- 4H-SiC, substitutional Ga on the Si site (GaSi), 4H polytype, charge 0, spin 1/2, on the hexagonal site of Si, about C1 symmetry, nucleus: C with 3 Si at 1.85 to 1.87 Å and 1 Ga at 2.06 Å, with the most spin: r²SCAN on HSE06 geometries (remark: in a test radical the isotropic part was over 25% off the all-electron value) ¹³C Fermi contact term a 20.9 MHz, dipolar ¹³C hyperfine coupling constant T (A∥ = a_iso + 2T) 15.2 MHz